Computed values

Crystal & System & Theory & Remark & Piezoelectrically stiffened longitudinal sound velocity along the c axis [km/s] \\
\hline
Sc-doped wurtzite GaN with Sc on 33.3% of cation sites & (0001) film, +2% biaxial strain, one Ga₃₂Sc₁₆N₄₈ SQS & r²SCAN & not checked against measurements & 6.84 \\